Computed values

| formula | case | functional | remark | result |
|---|---|---|---|---|
| pristine Ru(0001) | reaction C6H18NSi2* + H2 → SiMe3(NHSiMe3) + H* at a full inhibitor layer of hexamethyldisilazane (bound by SiMe3(NHSiMe3) → Si2C6H18N* + ½ H2; 1.9 per nm²), 1.57 nm² surface unit cell, gas-phase pressure of 10 Pa | transition-state theory on rev-vdW-DF2//r2SCAN+rVV10 | r2SCAN+rVV10 missed its lab check on layers' densities and losses; a barrierless path may exist; a higher saddle may lie on the way | base-10 logarithm of the reverse rate coefficient in s⁻¹ at 250 °C 7.2; log10 of the reaction probability at 250 °C -4.0 |
| RuO2(110) (clean surface) | reaction HfCl4 → HfCl3* + Cl* at a full inhibitor layer of aniline (bound by aniline → C6H6N* + H*; 1.7 per nm²), 1.18 nm² surface unit cell, gas-phase pressure of 10 Pa | transition-state theory on r2SCAN+rVV10 | not checked against measurements; an unconfirmed saddle; r2SCAN+rVV10's magnetism here may be an artefact; the inhibitors move aside, over an unknown barrier; with estimated vibrations | Arrhenius activation energy E_a with the adsorbed state as initial state, T = 250 °C 0.41 eV; log10 of the forward prefactor in s⁻¹ at 250 °C, with the adsorbed state as the initial state 13.1; log10 of the first-order rate constant for reaction of the adsorbed species, in s⁻¹, at 250 °C 9.2; base-10 logarithm of the reverse rate coefficient in s⁻¹ at 250 °C 10.1; log10 of the forward turnover frequency in s⁻¹ at 250 °C, neglecting the reverse reaction 4.1 |
| clean (001) surface of C54-type TiSi2 | (benzene)(1,3-cyclohexadiene)ruthenium adsorbed, surface cell area 1.57 nm² | transition-state theory on r2SCAN+rVV10 | not checked against measurements; the adsorbed molecule has a nearly broken bond; the slab has a lower form | activation energy of non-dissociative desorption at 250 °C (Arrhenius) 3.16 eV; log10 of the pre-exponential for desorption of the adsorbed molecule without reaction, in s⁻¹, at 250 °C 19.1; log10 of the molecular desorption rate constant in s⁻¹ at 150 °C -18.6; log10 of the molecular desorption rate constant in s⁻¹ at 250 °C -11.4; log10 of the molecular desorption rate constant in s⁻¹ at 350 °C -6.5; log10 of the molecular desorption rate constant in s⁻¹ at 450 °C -3.0 |
| bare TiN(100) | reaction MoCl5 → MoCl4* + Cl* at a full inhibitor layer of octylphosphonic acid (bound by OctPO3H2 → PC8H18O3* + ½ H2; 5.0 per nm²), 1.78 nm² cell, gas at 10 Pa | transition-state theory on rev-vdW-DF2//r2SCAN+rVV10 | not checked against measurements; a product has no bond to the surface, and might desorb; an unconfirmed saddle; the adsorbed precursor is ionized, so this holds only at about one per cell; the product can fall back, so it assumes a further step that takes 1 s; with estimated vibrations | log10 of the net rate per site in s⁻¹ at 250 °C, ignoring competing reactions -7.5; log10 of the net rate per site in s⁻¹ at 400 °C, ignoring competing reactions -6.4; log10 of the net rate per site in s⁻¹ at 550 °C, ignoring competing reactions -7.3 |
| amorphous Si3N4 with 4.3 NH2 and 4.3 NH per nm² | reaction N-H* + MoO2Cl2 → N-MoO2Cl* + HCl at a full inhibitor layer of octylphosphonic acid (bound by OctPO3H2 + NH2* → PC8H18O3* + NH3; 4.3 per nm²), 1.16 nm² cell | HSE06-D3(BJ)//r2SCAN+rVV10 | not checked against measurements; from a constrained structure, not a true saddle; its edge-sharing tetrahedra may be unusually reactive; one patch of a glass that a learned potential made; other bonds change too; the slab has a lower form; the true top may be higher | E_TS relative to the separated reactants 1.12 eV; activation barrier from the adsorbed state 1.57 eV |
| Si(100)-(2×1), with one H on each dimer atom, carrying the product of RuO4 → RuO3* + O* (with further changes of bonds, opening one of the surface's Si-Si bonds, with one of its O inserted into a bond of the surface) | reaction RuO(μ-O)2* + H2 → RuH(OH)(μ-O)2*, surface cell area 1.18 nm² | HSE06-D3(BJ)//r2SCAN+rVV10 | not checked against measurements; its electronic state is in doubt; the precursor's own reaction is doubtful; the reference surface relaxed to a lower form; the surface rearranged as it relaxed | activation barrier from the adsorbed state 0.16 eV; E_TS relative to the separated reactants 0.06 eV; highest energy barrier from a minimum lying on the path itself 1.14 eV |
| a-HfO2 (6.7 OH/nm²) | reaction Hf(NMe2)4 → HfC8H24N4(H)* (in which the surface's O-H bond parts, with what it took from the surface in brackets; Hf(NMe2)4 = tetrakis(dimethylamido)hafnium) at a full inhibitor layer of pinacolborane (bound by HBpin + H* → BC6H12O2* + H2; 3.3 per nm²), surface cell area 1.19 nm² | optB88-vdW//r2SCAN+rVV10 | not checked against measurements; a higher saddle may lie on the way; one patch of a glass that a learned potential made | E_TS relative to the separated reactants 2.35 eV; activation barrier from the adsorbed state 3.29 eV |
| a-SiO2 (4.1 OH/nm²) | reaction O-[C3H9Si]* + NiCp2 → O-Ni(C5H5)* + [C3H9Si]C5H5 (NiCp2 = bis(cyclopentadienyl)nickel) at a full inhibitor layer of (dimethylamino)trimethylsilane (bound by SiMe3(NMe2) + H* → SiC3H9* + C2H7N; 2.8 per nm²), less one molecule per cell,, 1.45 nm² surface unit cell, gas-phase pressure of 10 Pa | transition-state theory on ωB97M-V//r2SCAN+rVV10 | not checked against measurements; a higher saddle may lie on the way; an unconfirmed saddle; one patch of a glass that a learned potential made; the slab has a lower form; with estimated vibrations | log10 of the first-order rate constant for reaction of the adsorbed species, in s⁻¹, at 250 °C -20.6 |
| pristine Mo(110) | (cyclopentadienyl)indium adsorbed on a full inhibitor layer of (dimethylamino)trimethylsilane (bound by SiMe3(NMe2) → SiC5H14N* + ½ H2; 2.0 per nm²), surface cell area 1.54 nm² | r2SCAN+rVV10 | not checked against measurements; it binds more strongly between the inhibitors | energy of molecular adsorption, with negative values meaning bound -0.42 eV |
| w-CoO(0001) with a bridging OH density of 5.7 × 10¹⁴ cm⁻² (Co native oxide model) | reaction MoO2Cl2 → MoO2Cl* + Cl* at a full inhibitor layer of 3-hexyne (bound by hexyne + H* → C6H11*; 2.8 per nm²), less one molecule per cell,, 1.40 nm² surface unit cell, gas-phase pressure of 10 Pa | transition-state theory on HSE06-D3(BJ)//r2SCAN+rVV10 | not checked against measurements; a lower path may exist; a surface atom is drawn up, over an unknown barrier; from a constrained structure, not a true saddle; the rate leaves out the wait in a deeper state, so may be far too fast; the reference layer relaxed to a lower form; the top may be a constrained point on the way into the layer; with estimated vibrations | log10 of the net rate per site in s⁻¹ at 250 °C, ignoring competing reactions -3.6; log10 of the net rate per site in s⁻¹ at 400 °C, ignoring competing reactions 0.2; log10 of the net rate per site in s⁻¹ at 550 °C, ignoring competing reactions 0.9 |
| H/Si0.5Ge0.5(100)-(2×1) (two H per dimer, one on each atom) | reaction Ge-H* + MoOCl4 → Ge-Cl* + MoHOCl3, 1.22 nm² surface unit cell, gas-phase pressure of 10 Pa | transition-state theory on rev-vdW-DF2//r2SCAN+rVV10 | this method missed its lab check on sticking probabilities; an electron probably moves on adsorption; one random arrangement of the alloy; with estimated vibrations | log10 of the first-order rate constant for reaction of the adsorbed species, in s⁻¹, at 250 °C 4.9 |
| AlN(0001), with NH2 on three in four of the top Al atoms and NH3 on the rest, carrying the product of Mo(C6H6)2 → Mo(C6H6)* + C6H6 | reaction Mo(C6H6)* + H2 → Mo(H2)* + C6H6 (with the co-reactant's H-H bond parted), surface cell area 1.00 nm² | optB88-vdW//r2SCAN+rVV10 | not checked against measurements; a lower path may exist; from a constrained structure, not a true saddle; its electronic state is in doubt; the polar slab has an unscreened field; the precursor's own reaction is doubtful | activation barrier from the adsorbed state 1.46 eV; E_TS relative to the separated reactants 1.38 eV |
| bare Ru(0001) versus β-Si3N4(0001) with 6.0 Si-H and 6.0 NH per nm² | initial uptake of RuO4 with no inhibitor, P_prec = 10 Pa | transition-state theory on r2SCAN+rVV10 (no better than guessing on published processes) | this method missed its lab check on sticking probabilities; first steps on ideal surfaces, not a film's selectivity; this approach missed its lab check on selectivity; uptake on Ru(0001) may be too high | log10 of the uptake rate on Ru(0001) over that on H-terminated Si3N4 at 150 °C 1.4; log10 of the uptake rate on Ru(0001) over that on H-terminated Si3N4 at 250 °C 1.7; log10 of the uptake rate on Ru(0001) over that on H-terminated Si3N4 at 350 °C 1.9 |
| pristine Cu(111) | reaction Al(iBu)3 → C12H26Al* + H* (by C-H scission; Al(iBu)3 = triisobutylaluminium) at a full inhibitor layer of aniline (bound by aniline → C6H6N* + ½ H2; 5.4 per nm²), surface cell area 1.48 nm² | rev-vdW-DF2//r2SCAN+rVV10 | not checked against measurements; a surface atom is drawn up, over an unknown barrier; an unconfirmed saddle | E_TS relative to the separated reactants 1.49 eV; activation barrier from the adsorbed state 2.12 eV; E_TS(inhibited) − E_TS(uninhibited), each at its best site 1.95 eV |
| hydroxylated wurtzite ZnO(0001), with 5.6 bridging OH per nm² | reaction O-[C3H9Si]* + HfCl4 → O-HfCl3* + [C3H9Si]Cl at a full inhibitor layer of (dimethylamino)trimethylsilane (bound by SiMe3(NMe2) + H* → SiC3H9* + C2H7N; 2.8 per nm²), 1.44 nm² cell | rev-vdW-DF2//r2SCAN+rVV10 | not checked against measurements; the polar slab has an unscreened field; the top may be a constrained point on the way into the layer | E_TS relative to the separated reactants 0.39 eV |
| Cu2O(100) with 5.6 bridging OH per nm² (a model of copper's native oxide), carrying the product of O-H* + Mo(MeCp)(CO)2(NO) → O-Mo(CO)2(NO)* + MeCpH | reaction Mo(CO)2(NO)* + H2 → Mo(CO)(NO)(H2)* + CO, surface cell area 1.43 nm² | optB88-vdW//r2SCAN+rVV10 | not checked against measurements; the reference surface relaxed to a lower form; the surface rearranged as it relaxed | reaction energy with the products still adsorbed, referenced to the separated reactants 1.12 eV; overall energy change of reaction from isolated reactants to isolated products 1.38 eV; product desorption energy 0.26 eV |
| pristine W(110) | reaction C4H4N* + H2 → pyrrole + H* at a full inhibitor layer of pyrrole (bound by pyrrole → C4H4N* + ½ H2; 4.7 per nm²), surface cell area 1.48 nm² | rev-vdW-DF2//r2SCAN+rVV10 | r2SCAN+rVV10 missed its lab check on layers' densities and losses; a barrierless path may exist; a lower path may exist; the saddle may be that of another motion | activation barrier from the adsorbed state 1.00 eV; E_TS relative to the separated reactants 0.86 eV |
| 2×1-reconstructed Ge(100) with both atoms of each dimer terminated by one H apiece | reaction Ge-H* + aniline → Ge-NHPh* + H2, surface cell area 1.28 nm² | r2SCAN+rVV10 | not checked against measurements | reaction energy with the products still adsorbed, referenced to the separated reactants -0.07 eV; overall energy change of reaction from isolated reactants to isolated products -0.02 eV; product desorption energy 0.05 eV |
| Si0.5Ge0.5(100)-(2×1), with one H on each dimer atom versus amorphous HfO2 with 6.7 OH per nm² | initial uptake of MoO2Cl2 with no inhibitor, precursor at 10 Pa | transition-state theory on HSE06-D3(BJ)//r2SCAN+rVV10 (no better than guessing on published processes) | r2SCAN+rVV10 missed its lab check on sticking probabilities; first steps on ideal surfaces, not a film's selectivity; one patch of a glass that a learned potential made; the limits are for a further step that takes 1 s or no time; this approach missed its lab check on selectivity | lower limit of the log10 uptake rate ratio (H-terminated SiGe to HfO2) at 250 °C -8.2; lower limit of the log10 uptake rate ratio (H-terminated SiGe to HfO2) at 400 °C -7.3; lower limit of the log10 uptake rate ratio (H-terminated SiGe to HfO2) at 550 °C -6.5; upper bound of the log10 uptake rate on hydrogen-terminated SiGe relative to HfO2 at 250 °C -5.4; upper bound of the log10 uptake rate on hydrogen-terminated SiGe relative to HfO2 at 400 °C -5.1; upper bound of the log10 uptake rate on hydrogen-terminated SiGe relative to HfO2 at 550 °C -4.9 |
| La2O3(0001) (hexagonal, hydroxylated, 10.0 OH/nm²) | reaction O-H* + Ru(EtCp)2 → O-Ru(EtCp)* + EtCpH (Ru(EtCp)2 = bis(ethylcyclopentadienyl)ruthenium), surface cell area 1.20 nm² | rev-vdW-DF2//r2SCAN+rVV10 | r2SCAN+rVV10 missed its lab check on barriers; the slab has a lower form; the surface has many forms, and lower ones may exist | activation barrier from the adsorbed state 2.26 eV; E_TS relative to the separated reactants 1.45 eV |
| pristine Rh(111) | reaction [C4H9S]* + MoCl5 → Cl* + [C4H9S]MoCl4 at a full inhibitor layer of butanethiol (bound by BuSH → C4H9S* + ½ H2; 7.0 per nm²), 0.99 nm² surface unit cell, gas-phase pressure of 10 Pa | transition-state theory on rev-vdW-DF2//r2SCAN+rVV10 | not checked against measurements; a surface atom is drawn up, over an unknown barrier; an inhibitor lifts off the surface, over an unknown barrier; from a constrained structure, not a true saddle; its electronic state is in doubt; r2SCAN+rVV10's magnetism here may be an artefact; the adsorbed precursor is ionized, so this holds only at about one per cell; the final products' energy is unknown; with estimated vibrations | log10 of the net rate per site in s⁻¹ at 250 °C, ignoring competing reactions -31.6; log10 of the net rate per site in s⁻¹ at 400 °C, ignoring competing reactions -24.9; log10 of the net rate per site in s⁻¹ at 550 °C, ignoring competing reactions -20.6 |
| pristine Ir(111) | MoCl5 adsorbed on a full inhibitor layer of (dimethylamino)trimethylsilane (bound by SiMe3(NMe2) → SiC5H14N* + ½ H2; 1.9 per nm²), surface cell area 1.59 nm² | transition-state theory on rev-vdW-DF2//r2SCAN+rVV10 | not checked against measurements; it binds more strongly between the inhibitors; the adsorbed precursor is ionized, so this holds only at about one per cell; with estimated vibrations | activation energy of non-dissociative desorption at 400 °C (Arrhenius) 1.19 eV; log10 of the molecular desorption rate constant in s⁻¹ at 250 °C 5.3; log10 of the molecular desorption rate constant in s⁻¹ at 400 °C 7.9; log10 of the molecular desorption rate constant in s⁻¹ at 550 °C 9.5 |
| a-MoO3 surface (4.1 OH nm⁻²) representing the native oxide of molybdenum | reaction O-H* + MoO2Cl2 → O-MoO2Cl* + HCl at a full inhibitor layer of pyridine (bound by pyridine → C5H4N* + H*; 2.0 per nm²), less one molecule per cell,, surface cell area 1.46 nm² | HSE06-D3(BJ)//r2SCAN+rVV10 | not checked against measurements; a lower path may exist; from a constrained structure, not a true saddle; its electronic state is in doubt; one patch of a glass that a learned potential made; the constraint may raise the top | activation barrier from the adsorbed state 1.39 eV |
| amorphous WO3 slab with a surface OH density of 4.1 per nm², modeling the native oxide on tungsten | reaction O-H* + Mo(cht)(CO)3 → O-Mo(CO)3(cht·H)* (Mo(cht)(CO)3 = tricarbonyl(cycloheptatriene)molybdenum), 1.46 nm² surface unit cell, gas-phase pressure of 10 Pa | transition-state theory on HSE06-D3(BJ)//r2SCAN+rVV10 | r2SCAN+rVV10 missed its lab check on sticking probabilities; a lower path may exist; one patch of a glass that a learned potential made; the product can fall back, so it assumes a further step that takes 1 s | log10 of the net rate per site in s⁻¹ at 150 °C, ignoring competing reactions -1.0; log10 of the net rate per site in s⁻¹ at 250 °C, ignoring competing reactions -3.7; log10 of the net rate per site in s⁻¹ at 350 °C, ignoring competing reactions -5.6; log10 of the net rate per site in s⁻¹ at 450 °C, ignoring competing reactions -6.9 |